Calculated properties

When Mo-substituted NiAl(100) (Al-terminated, one Al → Mo, site depth 5.7 Å) is calculated with rev-vdW-DF2 (remark: this method missed its lab check on pure metals; the clean slab may be magnetic), the Mo_Al defect formation energy with chemical potentials from solid Mo and solid Al is 2.39 eV.